LAK on r2SCAN geometries gives a Zn atom (bonded to 4 O; 3.77 Å from the defect) at an O vacancy holding one H (charge -1; as H on metal; the missing O was bonded to 3 In and 1 Zn; nearest metals In at 1.7 Å, Zn at 2.0 Å, In at 2.5 Å, In at 2.7 Å and In at 2.8 Å) in amorphous InGaZnO4 with a low mass density of 5.53 g cm⁻³ (remark: such values missed their lab check; a learned potential made the glass; it may ionize in a larger cell; metals trap two of the electrons, and in HSE06 such forms are almost never as stable as charge +1; the sign means little, as η is near 1) a ⁶⁷Zn quadrupolar coupling constant C_Q of -21.2 MHz.